{"formula": "gaseous YBr3", "case": "name: yttrium tribromide", "xc": "ωB97X-D3(BJ)", "Y–Br interatomic distance (central atom to ligand) [Å]": 2.573, "angle between two Y–Br bonds [°]": 120}